Simulation summary

compound; symmetry; case; theory; remark; surface formation energy [J/m^2]
Ge2TeSe; P63mc; (0001) surface; r2SCAN meta-GGA; -; 0.05
Sr12PbBi5PtSc5O36; P1; (01-1) surface; r2SCAN meta-GGA; may be polar; 1.30
Ir15 La16 O48 Tb1; P1, triclinic; (01-1) face; r2SCAN meta-GGA; may be polar; 1.33
Ag2CdSnTe3S; Cm; (11-1) surface; r2SCAN+rVV10; -; 0.44
Ba16 Ga6 O1; C2, monoclinic; (101) face; r2SCAN meta-GGA; -; 0.36
W3Co3C; Fd-3m; (111) surface; r2SCAN meta-GGA; -; 2.67
Co1 Pt1 Ta1 Zn1; F-43m, cubic; (221) face; r2SCAN meta-GGA; -; 2.45
Li7Zn4InSi4S16; P2; (110) surface; r2SCAN meta-GGA; -; 0.30
As2 Cs24 Sn7 Te23; P1, triclinic; (210) face; r2SCAN meta-GGA; may be polar; 0.20
Ca5 Ge3 Y1; Imm2, orthorhombic; (010) face; r2SCAN meta-GGA; -; 0.77
Bi1 Li1 Mo1 O6 Sr1; Pna21, orthorhombic; (100) face; r2SCAN meta-GGA; -; 0.37
Li8Ag31AuF40; P1; (100) surface; r2SCAN meta-GGA; -; 0.55